Calculations on Ge_2O≡Ge dangling bond near the Ge(001)/HfO2 interface (0.4 Å into the Ge from interface 2, the lower (001) face of Ge against HfO2, total charge 0, reaction: Ge-H → bare Ge + H on a nearby anion) with r2SCAN + transition-state theory with a kT/h prefactor (remark: one path at one site in one model; not checked against measurements) yield a zero-point-corrected log10 of the reverse reaction rate in s⁻¹ at 125 °C of 2.6 and a zero-point-corrected log10 of the reverse reaction rate in s⁻¹ at 400 °C of 7.0.
With LC-ωPBE + transition-state theory with a kT/h prefactor, we obtain for the dangling orbital on indium coordinated by two As and one O in the vicinity of the interface that HfO2 forms with the In-terminated (001) surface of InAs (0.3 Å into the InAs from interface 1, the upper cation-terminated (001) face of InAs against HfO2, total charge 0, reaction: In• + NH3 → In-NH2 + H) (remark: one path at one site in one model; the released atom ends up bonded, not free; not checked against measurements) a zero-point-corrected log10 of the reverse reaction rate in s⁻¹ at 125 °C of 1.4 and a zero-point-corrected log10 of the reverse reaction rate in s⁻¹ at 400 °C of 6.3.
Calculations on a Ge dangling bond (back-bonds to two Ge and one Si) near the interface of SiO2 on strain-relaxed Si0.25Ge0.75(001) (0.5 Å into the Si0.25Ge0.75 from interface 2, total charge 0, reaction: Ge• + HCl → Ge-Cl + H) with HSE06 + transition-state theory with a kT/h prefactor (remark: one path at one site in one model; the released atom ends up bonded, not free; an end point may not be fully relaxed; more than one step, with one saddle converged; not checked against measurements) yield a zero-point-corrected log10 of the reverse reaction rate in s⁻¹ at 125 °C of 0.2 and a zero-point-corrected log10 of the reverse reaction rate in s⁻¹ at 400 °C of 5.6.
With r2SCAN+rVV10 + transition-state theory with a kT/h prefactor, we obtain for the oxygen vacancy (V_O) close to the interface of indium-terminated InAs(001) with Al2O3 (0.4 Å into the amorphous Al2O3 from interface 1, the upper cation-terminated (001) face of InAs against Al2O3, total charge 0, reaction: the O vacancy + H2 → 2 H on its cations) (remark: one path at one site in one model; the H2 is bound to the site; an end point may not be fully relaxed; may include a change elsewhere in the stack; not checked against measurements) a zero-point-corrected log10 of the reverse reaction rate in s⁻¹ at 125 °C of 1.5 and a zero-point-corrected log10 of the reverse reaction rate in s⁻¹ at 400 °C of 6.4.
With HSE06 + transition-state theory with a kT/h prefactor, we obtain for the oxygen vacancy (V_O) close to the interface of gallium-terminated GaAs(001) with HfO2 (0.1 Å into the GaAs from interface 1, the upper cation-terminated (001) face of GaAs against HfO2, total charge 0, reaction: the O vacancy + H2 → 2 H on its cations) (remark: one path at one site in one model; the products have a lower arrangement; not checked against measurements) a zero-point-corrected log10 of the reverse reaction rate in s⁻¹ at 125 °C of -1.4 and a zero-point-corrected log10 of the reverse reaction rate in s⁻¹ at 400 °C of 4.7.
Calculations on a Si dangling bond with three Si back-bonds in the near-interface region of Si(001) covered by HfO2 (0.7 Å into the Si from interface 2, the lower (001) face of Si against HfO2, total charge -1, reaction: Si-H + H in a bond of the channel → bare Si + H2) with HSE06 + transition-state theory with a kT/h prefactor (remark: one path at one site in one model; the atom ends bonded to another, not bare; only one step of a longer route, starting from an intermediate; the products have a lower arrangement; this method missed its lab check) yield a zero-point-corrected log10 of the reverse reaction rate in s⁻¹ at 125 °C of 3.1 and a zero-point-corrected log10 of the reverse reaction rate in s⁻¹ at 400 °C of 7.4.
Calculations on a Ge dangling bond (backed by three Ge) near the interface of GeO2 on Ge(001) (1.5 Å into the Ge from interface 2, total charge 0, reaction: Ge-H + H2O → Ge-OH + H2) with RPBE + transition-state theory with a kT/h prefactor (remark: one path at one site in one model; the products have a lower arrangement; not checked against measurements) yield a zero-point-corrected log10 of the reverse reaction rate in s⁻¹ at 125 °C of -2.5 and a zero-point-corrected log10 of the reverse reaction rate in s⁻¹ at 400 °C of 4.0.
Calculations on an O dangling bond with a single Al back neighbor near the interface of an amorphous Al2O3 film on monolayer MoS2 (0.9 Å into the amorphous Al2O3 from interface 2, total charge 0, reaction: O-H → bare O + H on a nearby anion) with HISS + transition-state theory with a kT/h prefactor (remark: one path at one site in one model; the atom ends bonded to another, not bare; a route with other bond changes is lower; not checked against measurements) yield a zero-point-corrected log10 of the reverse reaction rate in s⁻¹ at 125 °C of 9.8 and a zero-point-corrected log10 of the reverse reaction rate in s⁻¹ at 400 °C of 11.3.
Calculations on a Si₂Ge-back-bonded Ge dangling bond near the interface of SiO2 with strain-free Si0.75Ge0.25(001) (1.4 Å into the Si0.75Ge0.25 from interface 1, total charge +1, reaction: Ge-H + H on an anion → bare Ge + H2) with r2SCAN + transition-state theory with a kT/h prefactor (remark: one path at one site in one model; the same calculation in HSE06 missed its lab check) yield a zero-point-corrected log10 of the reverse reaction rate in s⁻¹ at 125 °C of 8.9 and a zero-point-corrected log10 of the reverse reaction rate in s⁻¹ at 400 °C of 10.8.
With RPBE + transition-state theory with a kT/h prefactor, we obtain for an O vacancy near the interface of amorphous Hf0.5Zr0.5O2 on amorphous SiO2 (0.3 Å into the amorphous Hf0.5Zr0.5O2 from interface 1, total charge 0, reaction: the O vacancy + H2 → 2 H on its cations) (remark: one path at one site in one model; the H2 is bound to the site; not checked against measurements) a zero-point-corrected log10 of the reverse reaction rate in s⁻¹ at 125 °C of -0.1 and a zero-point-corrected log10 of the reverse reaction rate in s⁻¹ at 400 °C of 5.4.
With HISS + transition-state theory with a kT/h prefactor, we obtain for a Si DB backed by three O atoms near the Si0.5Ge0.5(001)/SiO2 interface, Si0.5Ge0.5 strained to Si (3.6 Å into the amorphous SiO2 from interface 2, total charge 0, reaction: Si-H + HF → Si-F + H2) (remark: one path at one site in one model; not checked against measurements) a zero-point-corrected log10 of the reverse reaction rate in s⁻¹ at 125 °C of -24.1 and a zero-point-corrected log10 of the reverse reaction rate in s⁻¹ at 400 °C of -8.7.
With r2SCAN + transition-state theory with a kT/h prefactor, we obtain for the oxygen vacancy (V_O) close to the interface of indium-terminated InP(001) with Al2O3 (0.1 Å into the amorphous Al2O3 from interface 1, the upper cation-terminated (001) face of InP against Al2O3, total charge 0, reaction: the O vacancy + H2 → 2 H on its cations) (remark: one path at one site in one model; the products have a lower arrangement; not checked against measurements) a zero-point-corrected log10 of the reverse reaction rate in s⁻¹ at 125 °C of 0.7 and a zero-point-corrected log10 of the reverse reaction rate in s⁻¹ at 400 °C of 5.9.
With HSE06 + transition-state theory with a kT/h prefactor, we obtain for a Ga dangling bond (backed by three N) near the interface of Al2O3 on Al0.25Ga0.75N(0001) (0.9 Å into the Al0.25Ga0.75N from interface 1, the Ga face, (0001), of Al0.25Ga0.75N against Al2O3, total charge 0, reaction: Ga-H + NH3 → Ga-NH2 + H2) (remark: one path at one site in one model; an end point may not be fully relaxed; not checked against measurements) a zero-point-corrected log10 of the reverse reaction rate in s⁻¹ at 125 °C of 5.6 and a zero-point-corrected log10 of the reverse reaction rate in s⁻¹ at 400 °C of 8.8.
With r2SCAN + transition-state theory with a kT/h prefactor, we obtain for a Si dangling bond backed by three C near the nitrided SiO2/4H-SiC interface on the polar faces (0.7 Å into the 4H-SiC from interface 1, the Si face, (0001), of 4H-SiC against nitrided SiO2, total charge 0, reaction: Si-H + HF → Si-F + H2) (remark: one path at one site in one model; the products have a lower arrangement; not checked against measurements) a zero-point-corrected log10 of the reverse reaction rate in s⁻¹ at 125 °C of -20.2 and a zero-point-corrected log10 of the reverse reaction rate in s⁻¹ at 400 °C of -6.4.
With HISS + transition-state theory with a kT/h prefactor, we obtain for an As dangling bond (backed by one As, one Ga and one In) near the interface of Al2O3 on As-terminated In0.5Ga0.5As(001) (1.4 Å into the In0.5Ga0.5As from interface 2, the lower As-terminated (001) face of In0.5Ga0.5As against Al2O3, total charge 0, reaction: As-H → H in one of that atom's back bonds) (remark: one path at one site in one model; the bonds that change differ from those named; not checked against measurements) a zero-point-corrected log10 of the reverse reaction rate in s⁻¹ at 125 °C of -7.3 and a zero-point-corrected log10 of the reverse reaction rate in s⁻¹ at 400 °C of 1.2.
Calculations on an O dangling bond with a single Hf back neighbor near the interface of an amorphous HfO2 film on monolayer WSe2 (1.2 Å into the amorphous HfO2 from interface 1, total charge 0, reaction: O-H → bare O + H on a nearby anion) with HISS + transition-state theory with a kT/h prefactor (remark: one path at one site in one model; the atom ends bonded to another, not bare; not checked against measurements) yield a zero-point-corrected log10 of the reverse reaction rate in s⁻¹ at 125 °C of 6.3 and a zero-point-corrected log10 of the reverse reaction rate in s⁻¹ at 400 °C of 9.3.